DFT results

Q: What does HSE06 give for a single oxygen vacancy near the interface between (100)-oriented orthorhombic Hf0.5Zr0.5O2 and the amorphous SiO2 beneath it (4.5 Å into the orthorhombic Hf0.5Zr0.5O2 from interface 2, at a site bonded to 1 Hf + 2 Zr) (remark: one site in one model; this method missed its lab check)?
A: The isotropic Zr-91 hyperfine coupling constant of the atom with the largest spin density, charge state +1 is -151.1 MHz.